Compound, Symmetry, Theory, Remark, Highest-frequency Γ mode without LO–TO splitting [cm⁻¹]
LiAl₂NbO₆, R3, MACE-MPA-0 (machine-learned potential), without LO-TO splitting, 729
Nb₃CrAl₂C₂, P3m1, r²SCAN, without LO-TO splitting, 649